| Formula | Space group | System | Method | Remark | Result | experiment |
|---|---|---|---|---|---|---|
| LaPdGa₂ | Cmcm, No. 63 | - | r²SCAN | - | theoretical density 7.490 g/cm3; average distance from each atom to its closest neighbor 2.717 Å; a-axis lattice constant 4.417 Å; lattice constant b 17.95 Å; c lattice constant 4.305 Å; average Pd-site bond length (5 nearest neighbors) 2.545 Å | - |
| Ag | Fm-3m | - | GGA-PBEsol | - | theoretical density 10.77 g/cm3; average distance from each atom to its closest neighbor 2.866 Å; a-axis lattice constant 4.052 Å; average Ag-site bond length (12 nearest neighbors) 2.866 Å | density 10.49 g/cm³ (cubic), a = 4.09 Å (fcc, 300 K, derived from recommended density) |
| TiVS₂ | P3̄m1, No. 164 | - | r²SCAN | - | theoretical density 4.806 g/cm3; average distance from each atom to its closest neighbor 2.415 Å | - |
| GdCoPbSi₂ | C2, No. 5 | - | GGA-PBEsol | - | theoretical density 8.552 g/cm3; average distance from each atom to its closest neighbor 2.425 Å | - |
| Fe₇Pb | I4/mmm, No. 139 | - | GGA-PBEsol | - | theoretical density 9.980 g/cm3; average distance from each atom to its closest neighbor 2.479 Å; a-axis lattice constant 4.031 Å; c lattice constant 12.25 Å; average Pb-site bond length (8 nearest neighbors) 2.638 Å | - |
| Sn3SSe2Te3 | P3m1 | - | r2SCAN+rVV10 | - | theoretical density 5.945 g/cm3; average distance from each atom to its closest neighbor 2.789 Å; a-axis lattice constant 3.949 Å; c lattice constant 19.22 Å; average Sn-site bond length (6 nearest neighbors) 2.818 Å | - |
| SnSSe | Ima2, No. 46 | - | r2SCAN+D3(BJ) | - | theoretical density 4.071 g/cm3; average distance from each atom to its closest neighbor 2.465 Å; a-axis lattice constant 6.542 Å; lattice constant b 9.092 Å; c lattice constant 6.303 Å; average Sn-site bond length (4 nearest neighbors) 2.485 Å | - |
| Cu2ZnZrSe4 | C2 | - | r²SCAN | - | theoretical density 5.382 g/cm3; average distance from each atom to its closest neighbor 2.447 Å | - |
| V₃Nb₅ | P4/mmm, No. 123 | - | r²SCAN | - | theoretical density 7.873 g/cm3; average distance from each atom to its closest neighbor 2.729 Å; a-axis lattice constant 3.183 Å; c lattice constant 12.85 Å; average Nb-site bond length (8 nearest neighbors) 2.784 Å | - |
| RuAl₅ | P3̄m1, No. 164 | - | r²SCAN | - | theoretical density 4.256 g/cm3; average distance from each atom to its closest neighbor 2.682 Å; a-axis lattice constant 2.850 Å; c lattice constant 13.09 Å; average Ru-site bond length (6 nearest neighbors) 2.539 Å | - |
| W₂Ir₃Co₃ | Pm, No. 6 | - | r²SCAN | - | theoretical density 17.55 g/cm3; average distance from each atom to its closest neighbor 2.590 Å; a-axis lattice constant 5.342 Å; lattice constant b 4.278 Å; c lattice constant 5.348 Å; β angle of the conventional unit cell 119.8 degrees | - |
| WRe3P6Sb2 | Cm | - | r²SCAN | - | theoretical density 9.833 g/cm3; average distance from each atom to its closest neighbor 2.372 Å; a-axis lattice constant 11.51 Å; lattice constant b 3.128 Å; c lattice constant 11.00 Å; β angle of the conventional unit cell 91.45 degrees | - |
| MgV2ZrO6 | R3 | spins alternating (0001) planes | r²SCAN | - | theoretical density 4.871 g/cm3; average distance from each atom to its closest neighbor 1.998 Å | - |
| GeNH6F | R3m | - | HSE06+D3 | - | theoretical density 1.974 g/cm3; average distance from each atom to its closest neighbor 1.319 Å; a-axis lattice constant 4.578 Å; c lattice constant 15.53 Å; average Ge-site bond length (3 nearest neighbors) 1.510 Å | - |
| Ti₃Si | Pm3̄n, No. 223 | - | GGA-PBEsol | - | theoretical density 4.728 g/cm3; average distance from each atom to its closest neighbor 2.543 Å; a-axis lattice constant 4.941 Å; average Ti-site bond length (14 nearest neighbors) 2.871 Å | - |
| Sn₂Cd₃SeTe₄ | Cm, No. 8 | - | r²SCAN | - | theoretical density 5.335 g/cm3; average distance from each atom to its closest neighbor 2.809 Å; a-axis lattice constant 15.91 Å; lattice constant b 4.516 Å; c lattice constant 11.47 Å; β angle of the conventional unit cell 118.4 degrees | - |
| LiCuVF6 | P312 | - | r²SCAN | doubtful | theoretical density 4.147 g/cm3; average distance from each atom to its closest neighbor 1.942 Å; a-axis lattice constant 4.942 Å; c lattice constant 4.457 Å; average Cu-site bond length (6 nearest neighbors) 2.055 Å | - |
| CdAlAsTe | R3m | - | r²SCAN | - | theoretical density 5.028 g/cm3; average distance from each atom to its closest neighbor 2.581 Å; a-axis lattice constant 4.237 Å; c lattice constant 21.80 Å; average As-site bond length (4 nearest neighbors) 2.554 Å | - |
| UIrGa5 | P4/mmm | - | GGA-PBEsol | - | theoretical density 10.52 g/cm3; average distance from each atom to its closest neighbor 2.647 Å; a-axis lattice constant 4.292 Å; c lattice constant 6.675 Å; average Ir-site bond length (8 nearest neighbors) 2.536 Å | a = 4.317, c = 6.745 Å (HoCoGa5 type, diffraction) |
| Cd₃Be₂STe₄ | Cm, No. 8 | - | HSE | - | theoretical density 5.418 g/cm3; average distance from each atom to its closest neighbor 2.477 Å; a-axis lattice constant 14.08 Å; lattice constant b 4.236 Å; c lattice constant 10.47 Å; β angle of the conventional unit cell 118.2 degrees | - |
| NaH | Fm3̄m, No. 225 | - | GGA-PBEsol | - | theoretical density 1.449 g/cm3; average distance from each atom to its closest neighbor 2.396 Å; a-axis lattice constant 4.792 Å; average Na-site bond length (6 nearest neighbors) 2.396 Å | density 1.36 g/cm³ (rock-salt), a = 4.88 Å (rock salt, X-ray diffraction) |
| SiGa | I4̄m2, No. 119 | - | r²SCAN | - | theoretical density 4.825 g/cm3; average distance from each atom to its closest neighbor 2.584 Å; a-axis lattice constant 4.988 Å; c lattice constant 2.705 Å; average Ga-site bond length (6 nearest neighbors) 2.625 Å | - |
| Pt₆Mn₅Cu | C2/m, No. 12 | - | GGA-PBEsol | not the ground state | theoretical density 14.67 g/cm3; average distance from each atom to its closest neighbor 2.634 Å; a-axis lattice constant 9.131 Å; lattice constant b 5.535 Å; c lattice constant 8.093 Å; β angle of the conventional unit cell 123.4 degrees | - |
| Sn₂S₃Se | C2/m, No. 12 | - | rev-vdW-DF2 | - | theoretical density 4.687 g/cm3; average distance from each atom to its closest neighbor 2.606 Å; a-axis lattice constant 16.14 Å; lattice constant b 3.731 Å; c lattice constant 12.36 Å; β angle of the conventional unit cell 128.2 degrees | - |
| CaAg₂SnSSe₃ | P1, No. 1 | - | GGA-PBEsol | - | theoretical density 5.379 g/cm3; average distance from each atom to its closest neighbor 2.523 Å; a-axis lattice constant 6.240 Å; lattice constant b 6.332 Å; c lattice constant 6.335 Å; average Sn-site bond length (4 nearest neighbors) 2.517 Å | - |
| AgBaCoH₆ | F4̄3m, No. 216 | - | HSE | - | theoretical density 5.117 g/cm3; average distance from each atom to its closest neighbor 1.785 Å; a-axis lattice constant 7.384 Å; average Ag-site bond length (12 nearest neighbors) 2.628 Å | - |
| Ga₇N₅P₂ | I4̄m2, No. 119 | - | r²SCAN | - | theoretical density 5.405 g/cm3; average distance from each atom to its closest neighbor 2.036 Å; a-axis lattice constant 3.396 Å; c lattice constant 33.04 Å; mean radius of the first coordination shell around the gallium site 1.999 Å | - |
| UPtCu₄ | F4̄3m, No. 216 | - | r²SCAN | - | theoretical density 13.49 g/cm3; average distance from each atom to its closest neighbor 2.598 Å; a-axis lattice constant 6.968 Å; average Pt-site bond length (16 nearest neighbors) 2.920 Å | - |
| In₅N₂Sb₃ | Immm, No. 71 | - | r²SCAN | - | theoretical density 6.945 g/cm3; average distance from each atom to its closest neighbor 2.583 Å; a-axis lattice constant 3.482 Å; lattice constant b 5.497 Å; c lattice constant 24.17 Å; average N-site bond length (6 nearest neighbors) 2.543 Å | - |
| Hf3ZrO2Te2 | P3m1 | - | r²SCAN | - | theoretical density 10.74 g/cm3; average distance from each atom to its closest neighbor 2.477 Å; a-axis lattice constant 3.553 Å; c lattice constant 12.92 Å; average O-site bond length (6 nearest neighbors) 2.325 Å | - |
| TaV₂WTe₈ | Imm2, No. 44 | - | rVV10 | - | theoretical density 7.654 g/cm3; average distance from each atom to its closest neighbor 2.761 Å; a-axis lattice constant 3.680 Å; lattice constant b 27.56 Å; c lattice constant 6.363 Å; average V-site bond length (6 nearest neighbors) 2.744 Å | - |
| Ag5Al3 | P3m1 | - | GGA-PBEsol | - | theoretical density 7.862 g/cm3; average distance from each atom to its closest neighbor 2.776 Å; a-axis lattice constant 2.899 Å; c lattice constant 18.00 Å; average Ag-site bond length (12 nearest neighbors) 2.863 Å | - |